Calculated properties

When TaSnW2S8 [Pmm2] is calculated with PBE+D3(BJ), the calculated density is 6.729 g cm⁻³, the mean NN distance is 2.452 Å, the lattice parameter along the a axis is 3.303 Å, the b is 12.02 Å, the lattice parameter c is 5.745 Å and the mean distance d_avg of the 6 nearest atoms from the Sn site is 2.570 Å.